## rutile TiO2 (P42/mnm), Au on Ti's site, charge +1
r2SCAN results
remark: such values missed their lab check, which had only other elements
average change in titanium 2p binding energy from its perfect-crystal value for 2 atoms 3.0 Å from the defect center (initial-state approximation): -0.04 eV